{"formula": "YCuS2", "sg": "P3m1", "case": "(01-11)-oriented surface", "xc": "DFT-r2SCAN", "remark": "may be polar", "surface energy per unit area [J/m²]": 0.56}
{"formula": "double perovskite LiNd2OsO6", "xc": "DFT-HSE06", "remark": "4f moments left out", "maximum magnetic moment on an individual atom [μB]": 1.41, "saturation magnetisation μ_0M_s [T]": 0.00, "energy advantage of parallel spin alignment over the best alternative arrangement [meV per magnetic atom]": -11}